DFT results

r²SCAN predicts that Nb₆VCu in I4/mmm, No. 139 has a mean Bader basin volume (Nb) of 17.5 Å³, a mean Bader basin volume (V) of 13.8 Å³ and a mean Bader basin volume (Cu) of 15.9 Å³. r²SCAN gives Zr₄Sn in Imma, No. 74 a mean Bader basin volume (Zr) of 20.5 Å³ and a mean Bader basin volume (Sn) of 29.7 Å³. r2SCAN+rVV10 shifted to the HSE06 gap gives C₆H₂N₁₀O₁₀ in P2₁/c, No. 14 a refractive index at 589 nm (at 45° from a) of 1.74, a refractive index at 589 nm (along b) of 1.80 and a refractive index at 589 nm (at 16° from c) of 1.94. r²SCAN predicts that VPd14Al in P4/mmm has a resistivity times mean free path along worst axis of 13.1 ×10⁻¹⁶ Ω m² and a spin polarisation of current of -10 %.